Rh(CH<sub>3</sub>)(CO)<sub>2</sub>* dissociation into Rh(CO)<sub>2</sub>* and CH<sub>3</sub>* on Rh(100); rev-vdW-DF2; Rh-C distance in the transition state (breaking bond): 2.76 Å; magnitude of the transition state's imaginary frequency (rigid slab): 95 cm-1; net Bader charge on the adsorbate in the transition state: -0.45 e; zero-point correction to the forward barrier: -0.02 eV